Zn2SSe [P3m1], (11-20) surface, 5.8 Å film | HSE06@PBE | conduction band minimum below the vacuum level 3.17 eV
CdSnS2 [R3m], sheet, 1 layer | revTPSS (remark: doubtful: it includes the strain energy of another functional's geometry) | ΔEf -0.30 eV atom⁻¹